Calculated properties

CCSD(T)//ωB97X-D3(BJ) gives dissociative electron attachment to gas-phase HfF2(OH) producing HfF2⁻ and OH (remark: not checked against measurements) a thermochemical threshold energy at 0 K of 4.64 eV.
ωB97M-V//r2SCAN+rVV10 gives the ligand transfer F* + BBr3 → Br* + BFBr2, which hands Br to a top Al atom (originally bonded to 5 F) on α-AlF3(01-12) at its fivefold-coordinated site (lateral cell area of 1.92 nm²) (remark: not checked against measurements; the ligand ends on another atom) a reaction energy (from the separated reactants to the separated products) of -0.38 eV and a desorption energy of the gaseous product of 1.01 eV.
HSE06 predicts that an O atom (bonded to 4 Al at 1.82 to 2.29 Å; 5.4 Å into the amorphous Al2O3 from the interface) in a stack of Al2O3 on Si(001) (remark: one small model of the interface) has an intrinsic-atomic-orbital (IAO) charge of O (ground state) of -0.88 e.
ωB97M-V/C-PCM//B3LYP-D4 gives the aqueous oxidation of the Ge-H bond of Ge(OH)3-H by HO2⁻ (3 further explicit waters, etchant at 1 mol/L, multistep oxidation) (remark: this method missed its lab check; probably too high, as this functional overestimates saddles with a long O-O bond; ωB97M-V's barriers for Ge and SiGe are far above those from measured etch rates) a Gibbs energy barrier at 25 °C (largest rise from the reactants or any minimum reached first) of 95.9 kJ/mol and a log10 of the Eyring rate per bond in s⁻¹ (25 °C, 1 mol/L of etchant) of -4.0.
harmonic transition-state theory on r2SCAN+rVV10//rev-vdW-DF2 predicts that the reaction Co(acac)3* + H* → Co(acac)2* + Hacac* on Al/Co-terminated CoAl(110) (Hacac: acetylacetone (enol), acac: acetylacetonate) (remark: the same calculation in rev-vdW-DF2 missed its lab check on barriers; the energy of spin polarization is rev-vdW-DF2's; may be too high, as its change with spin is borrowed; a lower minimum lies just before the saddle; DFT didn't follow the whole path; the slab's lower magnetic state isn't used) has a log10 of the forward rate constant in s⁻¹ (200 °C, per site at unit coverages) of -7.1, a log10 of the forward rate constant in s⁻¹ (300 °C, per site at unit coverages) of -3.6 and a log10 of the forward rate constant in s⁻¹ (400 °C, per site at unit coverages) of -1.0.
RPBE//rev-vdW-DF2 predicts that the surface reaction CH3CH(CH3)NC(CH3)(O)NCH(CH3)CH3(ads) + O(ads) → CH3CH(CH3)NC(CH3)(O)NC(CH3)CH3(ads) + OH(ads) on Co(0001) has an activation barrier from the separately adsorbed reactants of 1.68 eV.
ωB97M-V//ωB97X-D3(BJ) predicts that gaseous SiHFI (name: fluoroiodosilyl radical) has an adiabatic ionization energy of 7.65 eV.
transition-state theory on ωB97M-V//PBE0-D3(BJ) predicts that the gas-phase reaction Si(NEtMe)(OMe)3 → SiH(OMe)3 + MeN=CHMe (remark: not checked against measurements) has a log10 of the high-pressure rate constant in s⁻¹ (200 °C) of -21.1, a log10 of the high-pressure rate constant in s⁻¹ (300 °C) of -15.1 and a log10 of the high-pressure rate constant in s⁻¹ (400 °C) of -10.9.
rev-vdW-DF2 predicts that the reaction C2* → 2 C* on Si-terminated C49-TiSi2(021) (axes a < c < b) (remark: not checked against measurements) has a reaction energy (each species adsorbed separately) of -0.84 eV.
LDA gives 1L-WSSe on 1L-MoSe2 (AbA/BaB, Se-W-S bottom to top) (site order bottom to top, uppercase = anion, coherently strained layers) (remark: not checked against measurements) a valence band maximum relative to the vacuum above of -5.877 eV and a conduction band minimum relative to the vacuum above of -4.754 eV.
PBE0-D3(BJ)//ωB97X-D3(BJ) predicts that the gas-phase dissociative electron attachment e⁻ + SiHMeCl → SiMeCl⁻ + H (remark: not checked against measurements) has a thermochemical threshold energy at 0 K of 1.56 eV.
DD-RSH-CAM predicts that F_{i} in zinc-blende AlP (remark: a lower state may be missing; this method missed its lab check) has a transition level above valence band (+1/-1) of 0.89 eV and a transition level below conduction band (+1/-1) of 1.60 eV.
optB88-vdW//rev-vdW-DF2 gives Ru(EtCp)2 adsorbed on Ru(0001) precovered with 5.0 O per nm² (1.59 nm² cell) (remark: the same calculation in rev-vdW-DF2 missed its lab check on clean surfaces) an adsorption energy (negative if bound) of -1.48 eV and a change in adsorption energy from the clean surface (positive if weaker) of -0.03 eV.
TASK on r2SCAN+rVV10 geometries gives a shorted metal-ferroelectric-metal structure of Pca2_1 Hf0.5Zr0.5O2(001) with Ti-terminated TiN(111) as top and bottom electrodes (8 cation planes thick, ordered alloy, rock-salt TiN strained to fit the film, abrupt single-domain model, polarization counted from cubic fluorite, with 1/6 O removed for each outermost cation at its top interface, at the top electrode) (remark: the same calculation in r2SCAN+rVV10 missed its lab check; a band edge is near the Fermi level in r2SCAN+rVV10, so carriers may spill into the film; includes any change in the interface's bonding) a change in the electron barrier on polarization switching (pointing away from the electrode minus toward it) of 0.72 eV.
LAK on r2SCAN geometries gives an H on metal at an O vacancy holding two H (charge 0) in amorphous In-Ga-Zn-O (In:Ga:Zn = 3:1:1) (remark: such values missed their lab check, which had only other elements; a learned potential made the glass) a size of the quadrupole coupling C_Q of ²H (mean over 8 sites) of 0.069 MHz, a size of the quadrupole coupling C_Q of ²H (lowest of 8 sites) of 0.060 MHz, a size of the quadrupole coupling C_Q of ²H (highest of 8 sites) of 0.079 MHz and a scatter (1σ) of the size of the quadrupole coupling C_Q of ²H (over 8 sites) of 0.008 MHz.
CCSD(T)//ωB97X-D3(BJ) gives the gas-phase dissociation InMe2(NH2) → InMe2 + NH2 (remark: not checked against measurements) a bond dissociation energy at 0 K of 3.31 eV.
RPBE//rev-vdW-DF2 gives the reaction CHCHC* → C2H2* + C* on Pt(111) (remark: not checked against measurements) a reaction energy (each species adsorbed separately) of -0.05 eV.
r2SCAN+rVV10 gives an inhibitor layer of (dimethylamino)trimethylsilane (bound by SiMe3(NMe2) + H* → SiC3H9* + C2H7N) on amorphous HfO2 with 6.7 OH per 100 Å² of surface (lateral cell area: 1.19 nm²) (remark: this method missed its lab check on layers' densities and losses; one patch of a glass that a learned potential made; sensitive to the site) a reaction energy per added molecule (from 0 to 0.8 per nm²) of -1.02 eV, a reaction energy per added molecule (from 0.8 to 1.7 per nm²) of -1.04 eV, a reaction energy per added molecule (from 1.7 to 2.5 per nm²) of -0.73 eV and a reaction energy per added molecule (from 2.5 to 3.3 per nm²) of -0.46 eV.
r2SCAN on HSE06 geometries predicts that Au on Si's site next to interstitial C in diamond cubic Si in Fd-3m (charge 0, spin 3/2, about Cs symmetry, nucleus: C with 3 Si at 1.81 to 1.83 Å, part of the defect and with the most spin) (remark: a state with opposed spins is lower; the ground state is unsure; in a test radical the isotropic part was over 25% off the all-electron value) has an isotropic ¹³C hyperfine coupling a of 34.8 MHz and an axial ¹³C hyperfine coupling b (A∥ = a + 2b) of 16.6 MHz.
r2SCAN predicts that Al in Fm-3m (under isotropic tensile stress) has a distance between the Al-Al neighbours that the load stretches most (at 0% mean linear strain) of 2.820 Å, a distance between the Al-Al neighbours that the load stretches most (at 0.8% mean linear strain) of 2.843 Å, a distance between the Al-Al neighbours that the load stretches most (at 2% mean linear strain) of 2.876 Å, a distance between the Al-Al neighbours that the load stretches most (at 4% mean linear strain) of 2.933 Å, a distance between the Al-Al neighbours that the load stretches most (at 6% mean linear strain) of 2.989 Å and a distance between the Al-Al neighbours that the load stretches most (at 8% mean linear strain) of 3.046 Å.
LDA predicts that (Y, Cl) co-doped anatase TiO2 (1 Y_Ti + 1 Cl_O in 16 f.u.) (zero-stress geometry in Pm, lowest-energy atomic arrangement found, directions of the perfect anatase cell, taking a ≤ b) (remark: the same calculation in PBEsol on the r2SCAN+rVV10 structure missed its lab check; its symmetry isn't settled; one mode may be slightly unstable) has an optical permittivity along a of 6.56, an optical permittivity along b of 6.50 and an optical permittivity along c of 6.09.
RPBE predicts that a silicon dangling bond back-bonded to three oxygen atoms near the interface of SiO2 with Si(111) (4.8 Å into the amorphous SiO2 from interface 2, total charge 0, reaction: Si• + H2 → Si-H + H) (remark: one path at one site in one model; the same calculation in HSE06 missed its lab check) has a forward barrier of 0.43 eV, a reverse barrier of 0.15 eV and a reaction energy (final less initial state) of 0.27 eV.
HSE06 gives Mo_{i} in wurtzite AlN in P6_3mc (electrically neutral) (remark: from a small supercell, whose images affect the defect strongly) a distance from Mo to N (the 3 nearest N) of 2.19 Å, a stretching force constant between Mo and N (the 3 nearest N) of 13.7 eV/Å², a distance from Mo to Al (the 3 nearest Al) of 2.25 Å, a stretching force constant between Mo and Al (the 3 nearest Al) of 15.7 eV/Å², a distance from Mo to N (the 4th to 6th nearest N) of 2.32 Å and a stretching force constant between Mo and N (the 4th to 6th nearest N) of 6.4 eV/Å².
r2SCAN+rVV10 gives Pca2₁ Hf0.5Zr0.5O2 with 3.12% Ca on cation sites, compensated by vacancies on 1.56% of O sites (+2% biaxially strained (111) film, disorder represented by a single Zr16Hf15CaO63 SQS, concerted polarization flip via Pbcm as the oxygens pass between cations from one side of their plane to the other) (remark: not checked against measurements) a switching barrier of 157.5 meV per formula unit, an energy of the reversed state relative to the start, with the dopants left in place of -0.7 meV per formula unit, a spontaneous polarization (half the charge switched along c) of 69.5 μC/cm² and a spontaneous polarization (normal to the film) of 39.5 μC/cm².
HSE06 on r2SCAN geometries gives an O atom (bonded to 1 In, 1 Ga and 1 Zn; 3.76 Å from the defect) at an O vacancy holding two H (charge +2; as one H on metal and a hydroxyl; the missing O was bonded to 4 In; nearest metals In at 2.1 Å, In at 2.3 Å, In at 2.6 Å, In at 2.6 Å and In at 3.3 Å) in amorphous In-Ga-Zn-O (In:Ga:Zn = 4:2:3) (remark: such values missed their lab check; a learned potential made the glass; the sign means little, as η is near 1) a quadrupole coupling C_Q of ¹⁷O of 4.45 MHz.
DD-RSH-CAM gives Ru_{i} in tetragonal perovskite BaTiO3 (remark: the perfect host is probably unstable at 0 K; a lower state may be missing; less sure for a partly filled d or f shell; this method missed its lab check) a transition level above valence band (+1/0) of 3.80 eV and a transition level below conduction band (+1/0) of 0.56 eV.
RPBE//r2SCAN+rVV10 gives the reaction Ga* + 3 F* + 2 Al(CH3)3(g) → GaF(CH3)2(g) + 2 AlF(CH3)2(g) at the added Ga atom (originally bonded to 6 F) on (01-12) GaF3 with one additional GaF3 unit (lateral cell area of 2.01 nm²) (remark: r2SCAN+rVV10 missed its lab check on which materials etch) an overall reaction energy per atom removed of -1.66 eV.
r2SCAN predicts that an O atom (bonded to 4 In at 2.16 to 2.37 Å) in amorphous In-Zn-O with In:Zn = 2:1 (sample 2, generated by quenching, no defect introduced) (remark: such values missed their lab check; a learned potential made the glass) has a quadrupole coupling C_Q of ¹⁷O of -2.56 MHz and a field-gradient asymmetry η of 0.33.
PBE0-D3(BJ)//ωB97X-D3(BJ) predicts that the gas-phase dissociative ionization e⁻ + TaCl3(OEt) → TaCl2(OEt) + Cl⁺ + 2 e⁻ (remark: not checked against measurements) has a thermochemical threshold energy at 0 K of 17.34 eV.
HSE06 gives Cl interstitial in amorphous Ga-Zn-O (Ga:Zn = 5:1) (at a site hosting a chloride anion at q = -1, Cl coordinated to two Ga (2.34 Å, 2.42 Å), E_F = E_C, ½Cl2 reference) (remark: a learned potential made the glass; not checked against measurements; one site in one model) a formation energy (charge -1) of -1.01 eV.
r2SCAN predicts that the 12 non-hydroxyl O atoms (those within 4 Å of the defect) at interstitial H (charge +1; as a hydroxyl; nearest metals In at 2.6 Å, Ga at 2.8 Å, In at 2.8 Å, Ga at 3.0 Å and Ga at 3.0 Å) in amorphous In-Ga-O with In:Ga = 1:1 (remark: not checked against measurements; a learned potential made the glass; without the cell's charged background, about 0.2 eV higher per unit of positive charge) has a mean initial-state O 1s binding-energy shift (relative to the same atoms without the defect) of 0.21 eV.
DD-PBE0 predicts that interstitial O in amorphous InGaZnO4 (at a site where it rests at charge 0 as a peroxide ion, with O bonded to In at 2.15 Å, Ga at 2.20 Å, In at 2.30 Å, and O bonded to Ga at 1.95 Å, Zn at 2.13 Å, Fermi level at the conduction band minimum, against ½O2) (remark: a learned potential made the glass; not checked against measurements, and a related check on crystals missed; one site in one model; includes a lasting rearrangement of the glass) has a formation energy (charge -2) of -1.30 eV.